Relaxed structures from a DFT study of a Ga vacancy near the interface of Al2SiO5 on GaN(0001)

They can include metastable forms and reference structures, such as a clean host or a free molecule. Learned potentials proposed many of the starting structures, and made any amorphous part.

A periodic cell (Al60Ga149H8N150O152Si30, charge -3), relaxed in HSE06:
549
Lattice="11.037 11.47 0 -11.92 11.47 0 0.5053 -0.5656 23.5528" pbc="T T T"
N 0.469 1.664 0.048
N -10.488 10.137 0.033
N -8.335 12.398 0.017
N 3.145 12.394 0.044
N 2.694 3.965 0.08
N -3.406 5.551 0.084
N -1.199 7.845 0.074
N -4.247 8.604 0.058
N 7.236 8.602 0.061
N 0.993 10.135 0.055
N -2.101 10.87 0.085
N 9.378 10.871 0.079
N 0.026 13.133 0.072
N 2.254 15.433 0.103
N -3.847 17.022 0.084
N -1.639 19.318 0.072
Ga -3.468 12.194 0.51
Ga 8.025 12.196 0.516
Ga -6.543 12.969 0.501
Ga 4.946 12.963 0.507
Ga 1.417 5.289 0.644
Ga -1.604 6 0.632
Ga -4.785 6.823 0.642
Ga 3.634 7.528 0.561
Ga -5.638 9.837 0.58
Ga 5.849 9.829 0.582
Ga -8.668 10.567 0.605
Ga 2.816 10.554 0.613
Ga -4.355 15.203 0.559
Ga 7.137 15.2 0.563
Ga -7.417 15.982 0.592
Ga 4.07 15.986 0.593
Ga 0.977 16.772 0.647
Ga -2.052 17.481 0.632
Ga -5.231 18.29 0.645
Ga 3.194 19.011 0.557
Ga -0.784 2.999 0.662
Ga 0.585 8.324 0.672
Ga -2.546 9.079 0.738
Ga -11.808 11.388 0.729
Ga -0.337 11.377 0.731
Ga -9.676 13.665 0.712
Ga 1.801 13.661 0.706
Ga -1.237 14.472 0.663
Ga 0.144 19.811 0.67
Ga -2.983 20.558 0.74
N -3.881 3.739 2.521
N -7.863 7.559 2.539
N 3.614 7.556 2.542
N -5.636 9.884 2.534
N 5.847 9.88 2.539
N -8.729 10.607 2.535
N -3.449 12.158 2.483
N 8.033 12.159 2.488
N -6.513 12.922 2.452
N 4.958 12.913 2.483
N -4.317 15.211 2.517
N -7.4 15.966 2.532
N -0.789 2.986 2.582
N 1.415 5.301 2.564
N -1.659 6.043 2.578
N -4.759 6.811 2.591
N 0.561 8.333 2.597
N -2.535 9.101 2.647
N 2.759 10.615 2.567
N -11.819 11.372 2.623
N -0.345 11.379 2.643
N -9.626 13.662 2.605
N 1.853 13.66 2.625
N -1.229 14.449 2.602
N 4.07 15.966 2.558
N 0.986 16.763 2.591
N -2.095 17.509 2.58
N -5.199 18.278 2.59
N 0.119 19.797 2.594
N -2.973 20.57 2.647
Ga -2.547 2.471 3.198
Ga -0.329 4.758 3.227
Ga -3.432 5.525 3.194
Ga -6.536 6.291 3.184
Ga 4.939 6.266 3.198
Ga -1.205 7.813 3.244
Ga -4.331 8.6 3.217
Ga 7.16 8.589 3.22
Ga 4.081 9.328 3.193
Ga -7.413 9.356 3.2
Ga -10.473 10.127 3.247
Ga 1.003 10.109 3.248
Ga -2.134 10.9 3.235
Ga 9.373 10.905 3.25
Ga -5.223 11.67 3.189
Ga 6.285 11.656 3.182
Ga 3.209 12.391 3.207
Ga -3.016 13.937 3.183
Ga -6.099 14.693 3.169
Ga 5.398 14.697 3.173
Ga 2.311 15.468 3.204
Ga -0.779 16.239 3.225
Ga -3.879 16.993 3.194
Ga 1.442 18.538 3.244
Ga -1.644 19.291 3.245
Ga 0.556 1.706 3.329
Ga 2.749 3.983 3.259
Ga 1.881 7.04 3.258
Ga -8.285 12.401 3.251
Ga 0.086 13.169 3.26
N -2.594 2.48 5.141
N 2.785 4.166 5.099
N -3.438 5.531 5.149
N -6.53 6.275 5.138
N 4.979 6.312 5.142
N -7.401 9.306 5.149
N 6.28 11.65 5.139
N -5.153 11.651 5.137
N -8.145 12.264 5.088
N -2.985 13.937 5.136
N -6.072 14.704 5.119
N 5.379 14.698 5.128
N -3.862 16.993 5.148
N 0.375 1.649 5.165
N -0.347 4.77 5.163
N 1.852 7.101 5.19
N -1.217 7.836 5.187
N -4.323 8.596 5.165
N 7.161 8.591 5.167
N 4.076 9.351 5.151
N -10.492 10.107 5.185
N 0.99 10.135 5.191
N -2.098 10.891 5.176
N 9.345 10.858 5.183
N 3.193 12.4 5.163
N 0.1 13.17 5.203
N 2.299 15.456 5.16
N -0.773 16.228 5.167
N 1.426 18.523 5.186
N -1.648 19.291 5.188
Ga 0.116 -0.051 5.821
Ga -0.758 2.958 5.781
Ga -3.888 3.74 5.769
Ga 4.471 4.49 5.758
Ga 1.455 5.237 5.782
Ga -1.653 6.031 5.779
Ga -4.772 6.805 5.769
Ga 6.713 6.8 5.774
Ga 3.639 7.546 5.79
Ga -7.833 7.56 5.799
Ga 0.553 8.349 5.831
Ga -2.558 9.102 5.796
Ga 8.926 9.096 5.802
Ga -5.665 9.885 5.778
Ga 5.835 9.862 5.791
Ga 2.761 10.612 5.821
Ga -8.72 10.663 5.801
Ga -0.342 11.383 5.834
Ga -3.429 12.16 5.795
Ga 8.064 12.165 5.789
Ga -6.571 12.924 5.763
Ga 4.959 12.921 5.78
Ga 1.874 13.677 5.813
Ga -1.233 14.45 5.791
Ga -4.334 15.203 5.766
Ga 4.068 15.974 5.775
Ga 0.99 16.742 5.798
Ga -2.101 17.507 5.782
Ga 0.12 19.824 5.83
N -0.797 2.986 7.746
N -3.889 3.738 7.727
N 4.514 4.519 7.725
N 1.428 5.288 7.743
N -1.651 6.043 7.727
N -4.776 6.799 7.723
N 6.711 6.8 7.728
N -7.832 7.552 7.747
N 3.645 7.566 7.744
N -5.652 9.87 7.742
N 5.827 9.869 7.748
N -3.412 12.16 7.748
N 8.054 12.158 7.749
N -6.524 12.931 7.726
N 4.942 12.93 7.731
N -1.22 14.448 7.743
N -4.315 15.204 7.725
N 4.059 15.977 7.729
N 0.994 16.742 7.748
N -2.087 17.508 7.728
N 0.563 8.368 7.788
N -2.549 9.099 7.752
N 8.928 9.087 7.76
N -8.729 10.599 7.783
N 2.75 10.617 7.788
N -0.35 11.379 7.8
N 11.119 11.359 7.803
N 1.865 13.673 7.784
N 0.127 19.823 7.788
N 2.305 2.199 8.285
Ga -3.425 5.535 8.304
Ga -5.206 11.673 8.333
Ga 6.282 11.665 8.343
Ga -3.871 17.002 8.306
Ga 0.521 1.696 8.37
Ga -2.539 2.479 8.367
Ga 2.751 4.001 8.364
Ga -0.316 4.752 8.351
Ga -6.533 6.28 8.396
Ga 4.943 6.273 8.39
Ga 1.886 7.051 8.38
Ga -1.206 7.824 8.359
Ga -4.329 8.587 8.353
Ga 7.156 8.578 8.362
Ga -7.414 9.331 8.416
Ga 4.071 9.322 8.422
Ga -2.129 10.87 8.422
Ga 9.358 10.868 8.421
Ga -8.276 12.386 8.389
Ga 3.203 12.391 8.406
Ga 0.082 13.169 8.392
Ga -2.988 13.946 8.37
Ga -6.112 14.713 8.351
Ga 5.381 14.717 8.361
Ga 2.311 15.475 8.389
Ga -0.769 16.231 8.355
Ga 1.448 18.532 8.386
Ga -1.642 19.298 8.364
Ga 0.992 10.138 8.468
Ga -10.482 10.151 8.466
N -3.406 5.548 10.235
N -3.844 17.018 10.238
N -2.549 2.497 10.336
N -0.312 4.759 10.315
N 1.89 7.072 10.321
N -1.175 7.816 10.301
N -4.332 8.569 10.299
N 7.141 8.569 10.305
N -5.188 11.694 10.264
N 6.268 11.696 10.274
N -2.967 13.965 10.335
N -6.102 14.736 10.309
N 5.367 14.734 10.311
N -0.752 16.224 10.31
N 1.457 18.519 10.324
N -1.608 19.28 10.308
N 0.434 1.671 10.392
N 2.755 4.07 10.386
N 4.947 6.271 10.359
N -7.398 9.279 10.377
N 4.07 9.304 10.381
N 9.298 10.846 10.413
N -2.162 10.861 10.406
N -8.227 12.327 10.416
N 3.198 12.389 10.379
N 0.064 13.166 10.361
N 2.297 15.473 10.361
N 4.502 17.72 10.357
N -10.496 10.164 10.499
N 0.98 10.18 10.486
Ga 2.29 2.195 10.658
Ga -3.884 3.795 10.846
Ga -1.644 6.037 10.842
Ga -4.329 15.263 10.844
Ga -2.089 17.511 10.845
Ga -4.758 6.779 10.877
Ga 6.718 6.779 10.883
Ga 0.579 8.328 10.933
Ga -5.634 9.889 10.883
Ga 5.846 9.883 10.894
Ga -6.508 12.93 10.933
Ga 4.964 12.937 10.934
Ga 1.848 13.674 10.882
Ga 0.148 19.796 10.939
Ga -0.784 3.004 10.974
Ga 4.493 4.513 11.029
Ga 1.44 5.305 10.956
Ga -2.568 9.019 10.994
Ga 8.908 9.017 11
Ga -0.431 11.409 11.041
Ga 11.039 11.405 11.048
Ga -3.476 12.188 10.954
Ga 8.003 12.189 10.954
Ga -1.222 14.478 10.97
Ga 4.056 15.975 11.034
Ga 0.991 16.771 10.95
Ga -7.833 7.518 11.102
Ga 3.635 7.519 11.099
Ga -8.647 10.585 11.121
Ga 2.816 10.594 11.103
H -2.453 8.67 12.485
H -2.919 20.098 12.485
O -5.463 10.346 12.602
O 5.994 10.325 12.616
O 2.239 2.101 12.65
O -3.915 3.838 12.701
O -1.691 5.682 12.699
O -4.631 6.415 12.669
O 0.943 8.213 12.75
O 1.794 13.562 12.749
O -4.337 15.304 12.699
O -2.123 17.144 12.696
O -5.071 17.88 12.677
O -3.571 12.566 12.83
O 7.899 12.562 12.834
O -6.455 13.303 12.798
O 5.012 13.293 12.8
O 0.525 19.63 12.764
O -0.394 0.369 12.917
O -0.387 3.172 12.894
O 4.177 4.174 12.917
O 1.176 5.482 12.869
O 3.559 7.107 12.891
O -8.18 10.339 12.897
O 3.286 10.489 12.882
O -0.834 11.852 12.903
O -0.815 14.629 12.885
O 3.715 15.629 12.912
O 0.742 16.917 12.856
O 3.126 18.517 12.879
Al 0.651 1.791 13.447
Al -4.813 13.742 13.409
Al 6.67 13.74 13.41
Al -0.339 4.842 13.475
Al -3.287 5.436 13.492
Al 0.174 13.251 13.509
Al -8.087 13.717 13.534
Al -0.781 16.304 13.479
Al -3.724 16.901 13.491
Al 3.426 13.722 13.599
Al 2.161 6.656 13.789
Al 1.699 18.136 13.766
Al -2.419 11.67 13.879
Al 9.075 11.677 13.88
O -3.336 10.106 14.005
O 8.147 10.109 14.001
Si -5.023 10.084 14.086
Si 6.464 10.08 14.094
Si 0.554 8.828 14.183
Si 0.112 20.283 14.184
Al 6.362 7.039 14.277
Al -5.12 7.051 14.265
Si 4.283 4.755 14.443
Si -8.61 10.783 14.359
Si 2.866 10.82 14.38
Si 3.829 16.249 14.433
O -0.977 8.89 14.499
O -10.151 10.196 14.454
O 1.339 10.21 14.457
O -1.424 20.334 14.473
O -3.35 7.051 14.608
O 5.974 8.648 14.635
O -5.528 8.655 14.614
O -8.464 12.354 14.579
O -3.785 18.507 14.614
O 3.012 12.388 14.664
O 5.558 5.603 14.845
Al -2.644 8.646 14.839
Al 8.831 8.641 14.831
O 5.109 17.086 14.829
O -2.745 4.504 14.885
O -3.165 15.962 14.874
O 0.8 1.719 15.135
O 2.96 5.513 15.099
O 1.163 7.546 15.074
O -4.789 13.868 15.085
O 6.666 13.874 15.084
O -7.844 14.709 15.114
O 3.653 14.737 15.13
O 2.504 16.986 15.094
O 0.718 19.006 15.082
O -5.436 11.18 15.164
O 6.042 11.182 15.164
O 0.34 13.185 15.184
O -0.296 5.264 15.259
O -0.725 16.72 15.258
O -2.195 12.225 15.465
O 9.279 12.227 15.471
O -7.926 10.294 15.834
O 3.557 10.296 15.836
Si -1.719 4.771 16.02
Si -2.151 16.233 16.019
Al 0.106 6.763 16.425
O -2.867 9.249 16.408
O 8.622 9.25 16.402
Al -0.335 18.228 16.428
Al 1.068 0.834 16.526
Al -6.314 11.1 16.639
Al 5.177 11.099 16.647
Al 0.632 12.298 16.57
Si -5.243 13.904 16.574
Si 6.229 13.907 16.578
Al -8.285 13.878 16.717
Al 3.19 13.87 16.726
O -1.377 3.375 16.83
O -6.611 12.989 16.825
O 4.864 12.988 16.833
O -1.813 14.839 16.833
O 1.765 3.522 16.944
O -10.703 10.593 16.881
O 0.781 10.586 16.886
O 1.329 14.983 16.942
Al 2.779 5.047 16.953
O -1.78 6.118 16.959
Al -2.432 12.835 17.008
Al 9.045 12.843 17.011
Al 2.339 16.514 16.953
O -2.213 17.582 16.954
O -5.327 15.352 17.221
O 6.148 15.353 17.23
O -9.226 12.462 17.263
O 2.253 12.457 17.305
O 1.471 6.191 17.413
O -0.304 8.159 17.397
Al -8.823 10.65 17.375
Al 2.665 10.644 17.388
O 1.027 17.653 17.416
O -0.748 19.628 17.39
O -4.144 13.079 17.532
O 7.327 13.078 17.53
Al 0.23 3.244 17.668
O 4.001 3.882 17.733
O 3.894 6.607 17.694
O -4.765 6.766 17.748
O 6.72 6.765 17.747
Al -0.208 14.712 17.67
O 3.554 15.347 17.745
O 3.45 18.071 17.69
Si -3.332 9.702 17.827
Si 8.156 9.705 17.821
O -4.942 10.137 17.771
O 6.545 10.139 17.769
O -0.166 1.395 17.852
O -0.61 12.861 17.868
Si 0.405 9.428 17.973
Si -0.04 20.9 17.964
Al -3.043 6.727 18.23
O -9.448 9.056 18.183
O 2.036 9.057 18.192
O -7.268 10.807 18.203
O 4.222 10.802 18.208
O -2.548 11.189 18.231
O 8.931 11.194 18.229
Al -3.478 18.198 18.228
Si -6.16 6.886 18.524
Si 5.324 6.888 18.525
Al 2.42 7.322 18.454
Al 1.976 18.792 18.451
Al -6.37 15.544 18.596
Al 5.102 15.541 18.602
O -3.025 8.44 18.803
O 8.461 8.442 18.796
O -0.166 4.102 19.118
O -0.597 15.569 19.122
Al -6.043 10.052 19.211
Al 5.448 10.051 19.216
O -0.227 10.207 19.202
Al -1.167 11.628 19.249
Al 10.318 11.633 19.238
O -0.675 21.673 19.194
O -2.641 5.304 19.27
O -6.514 8.299 19.251
O 4.977 8.301 19.253
O -3.069 16.775 19.267
O -2.309 2.539 19.418
Al -4.375 13.204 19.4
Al 7.1 13.202 19.399
O -2.742 14.009 19.425
O 5.37 5.577 19.547
Si -1.706 4.078 19.643
O -5.719 14.286 19.635
O 5.748 14.28 19.645
Si -2.138 15.549 19.645
O 4.924 17.047 19.551
O -4.825 11.557 19.986
O 6.654 11.553 19.988
O 2.066 6.965 20.058
O 1.627 18.415 20.05
O -0.787 0.908 20.89
O -1.229 12.375 20.901
O -6.131 10.01 21.067
O 5.348 10.011 21.075
O 1.422 2.571 21.304
O -1.339 3.801 21.267
O 2.32 4.731 21.312
O -2.091 7.31 21.314
O -3.449 9.834 21.34
O 8.028 9.833 21.346
O -10.183 11.09 21.291
O 1.295 11.092 21.318
O -4.238 13.476 21.33
O 7.236 13.473 21.334
O 0.981 14.037 21.329
O -1.771 15.273 21.271
O 1.881 16.196 21.33
O -2.531 18.772 21.313
O -5.132 7.491 21.352
O 6.348 7.495 21.356
O -8.56 9.033 21.359
O 2.925 9.046 21.379
O -7.308 14.117 21.4
O 4.167 14.096 21.423
Al -2.031 2.14 21.55
Al -5.821 5.876 21.529
Al 5.661 5.876 21.531
O 0.278 6.026 21.473
Si 2.415 6.358 21.506
O 4.048 6.684 21.5
O 0.233 8.644 21.468
Si -4.728 10.786 21.481
Si 6.751 10.785 21.488
Al -2.474 13.614 21.549
Si -5.675 14.419 21.523
Si 5.8 14.41 21.525
O -5.22 15.961 21.491
O 6.243 15.954 21.501
O -0.152 17.497 21.485
Si 1.968 17.828 21.507
O 3.603 18.151 21.506
O -0.21 20.111 21.452
Al 0.466 4.234 21.602
Al -6.881 8.438 21.559
Al 4.603 8.436 21.566
Al 0.027 15.705 21.614
Al -3.557 8.127 21.721
Al 7.925 8.124 21.725
Al 0.84 0.993 21.759
Al 3.05 3.213 21.802
Si -9.964 9.59 21.823
Si 1.517 9.588 21.839
Al 0.391 12.46 21.773
Al 2.609 14.679 21.815
Si -0.607 7.314 21.876
Si -1.047 18.786 21.875
H -2.941 4.999 22.619
H -1.592 10.223 22.622
H 9.884 10.227 22.616
H -7.884 11.833 22.553
H 3.597 11.827 22.579
H -3.385 16.473 22.619
N -4.742 11.127 23.243
N 6.736 11.126 23.253
N -2.011 1.93 23.433
N 2.313 6.527 23.368
N -2.451 13.402 23.435
N -5.604 14.164 23.4
N 5.876 14.16 23.419
N 1.871 17.995 23.377
N 0.208 4.17 23.514
N -6.009 5.718 23.539
N 5.472 5.718 23.529
N -6.853 8.741 23.498
N 4.628 8.738 23.512
N -0.231 15.642 23.534
